- C14H14I6Sn (Cc): HSE calculated E_g (direct) 1.652 eV
- α-rhombohedral elemental boron, under biaxial strain of +0.8% in the (11-20) plane: HSE calculated E_g (direct) 2.451 eV, directionally averaged hole effective mass (harmonic mean) 0.274 m₀, E(ε) − E(0) 1.571 meV/atom, mean biaxial stress (tension positive) 4.558 GPa; vs expt.: B (amorphous): smallest direct gap 2.08 eV (298 K, onset of direct absorption, tentative assignment, 0.37 um film, optical absorption); unstrained B (β-rhombohedral, R-3m): hole mass 1.8 m_e
- arsenic(II) sulfide (C2/c): evGW0@r2SCAN calculated E_g (direct) 2.580 eV
- Na4Y2ScInS8 (C2/m), under biaxial strain of +2% in the (100) plane: GLLB-SC calculated E_g (direct) 2.663 eV
- CsGaCdCl6 (P312): GW (G₀W₀@r2SCAN) calculated E_g (direct) 6.521 eV
- Al2Ga3N3As2 (C2), under biaxial strain of +1.5% in the (001) plane: HSE calculated E_g (direct) 1.972 eV, E(ε) − E(0) 4.297 meV/atom, mean biaxial stress (tension positive) 3.335 GPa
- Cs2SeCl2Br4 (I4/mmm): r²SCAN calculated E_g (direct) 2.452 eV
- Hg2Zn3Te5 (I-4m2), +3% (001) biaxial strain, out-of-plane dimension fixed: GGA-PBEsol (remark: doubtful: the gap is so narrow that the bands may be crossed or inverted) calculated E_g (direct) 0.029 eV
- KH2PO3Se (Cm), shear strain of +3.6% between the [100] and [010] directions: mBJ calculated E_g (direct) 5.929 eV
- 2H-tungsten disulphide, shear strain of +1.2% between the [11-20] and [1-100] directions: HSE06+D3 calculated E_g (direct) 2.360 eV, E(ε) − E(0) 0.509 meV/atom, shearing stress 1.247 GPa; vs expt.: unstrained WS2 (P63/mmc): smallest direct gap 2.0 eV (300 K, A exciton transition energy, exciton binding not added)
- Na2InAlSe4 (I-4): AM05 calculated E_g (direct) 1.987 eV
- Hf4SnS7Se3 (P3m1), uniaxial [11-20] strain of +2.4%, laterally clamped: HSE06+D3 calculated E_g (direct) 2.093 eV, E(ε) − E(0) 5.356 meV/atom, uniaxial stress (tension positive) 3.073 GPa
- GeCl3 (R-3), external pressure of 4 GPa: PBEsol0 calculated E_g (direct) 5.747 eV, median optical transition energy 10.94 eV
- α-caesium perrhenate (I4_1/amd), external pressure of 6 GPa: GGA-PBEsol calculated E_g (direct) 4.319 eV
- rock-salt SnTe (Fm-3m), +0.5% uniaxial strain along [111]: r²SCAN (remark: doubtful: the gap is so narrow that the bands may be crossed or inverted) calculated E_g (direct) 0.142 eV; vs expt.: unstrained SnTe (NaCl type, Fm-3m): band gap 0.3 eV
- AlPb2NbO6 (Amm2): HSE calculated E_g (direct) 2.502 eV
- ZnSiS (P3m1), using the HgSiS cell parameters: vdW-DF-cx calculated E_g (direct) 0.928 eV
- LiBa4Nb3O12 (Im-3m): GW (G₀W₀@r2SCAN) calculated E_g (direct) 4.292 eV, median optical transition energy 9.688 eV
- Cd4HgZnTe6 (P3m1): r²SCAN calculated E_g (direct) 0.673 eV
- sulfuric anhydride (P2_1/c): DFT-LDA calculated E_g (direct) 5.584 eV
- SrPb5Te6 (C2/m), -3% biaxial strain in the (001) plane: HSE calculated E_g (direct) 1.400 eV, E(ε) − E(0) 11.43 meV/atom, mean biaxial stress (tension positive) -1.856 GPa
- GaAl7P2As6 (Pm), +2% (100) biaxial strain, out-of-plane dimension fixed: TASK calculated E_g (direct) 2.253 eV
- SnSi7 (P-4m2): GGA-PBEsol calculated E_g (direct) 0.252 eV
- Ge6SnSe8 (R-3), shear strain of +3.6% between the [1-100] and [0001] directions: B3PW91 calculated E_g (direct) 1.333 eV